DFT results

With PBEsol, we obtain for the PtNiGe2(0 1 0) surface (Pmc2_1) (d_slab = 11.9 Å) a surface energy of 1.89 J/m2.
Calculations on the (010) surface of HfZrTiN3 (Imm2) (4.4 Å film) with PBEsol yield a surface energy of 1.62 J/m2.
Calculations on the WZ AlAs(10-10) surface (d_slab = 7.0 Å) with r2SCAN yield a surface energy of 0.75 J/m2.
With PBE, we obtain for the monoclinic GaAlO3(1 0 0) surface (d_slab = 5.9 Å) a surface energy of 0.58 J/m2.
With PBE, we obtain for the GaAlPSb(11-20) surface (P3m1) (d_slab = 6.1 Å) a surface energy of 0.46 J/m2.
With PW91, we obtain for the Cs2GeCl6(1 1 1) surface (Fm-3m) (d_slab = 17.7 Å) (remark: doubtful: it includes the strain energy of another functional's geometry) a surface energy of 0.04 J/m2.
With PBE, we obtain for the (1 0 0) face of guanajuatite (Bi2Se3) (d_slab = 11.7 Å) a surface energy of 0.05 J/m2.
Calculations on the CsRbCl2(1 1 0) surface (P4/mmm) (d_slab = 13.5 Å) with r2SCAN (remark: doubtful: it includes the strain energy of another functional's geometry) yield a surface energy of 0.10 J/m2.
With PBE, we obtain for the BaCdPF(1 0 0) surface (P4/nmm) (d_slab = 10.9 Å) a surface energy of 0.60 J/m2.
Calculations on the zincblende CdSe(1 1 0) surface (F-43m) (d_slab = 6.6 Å) with PBE+D3(BJ) (remark: doubtful: it includes the strain energy of another functional's geometry) yield a surface energy of 0.46 J/m2.
Calculations on the InAlCTe(11-20) surface (R3m) (d_slab = 7.7 Å) with revTPSS (remark: doubtful: it includes the strain energy of another functional's geometry) yield a surface energy of 0.69 J/m2.
Calculations on the Ni2GeSi(1 0 0) surface (Pmn2_1) (d_slab = 5.1 Å) with LDA yield a surface energy of 2.15 J/m2.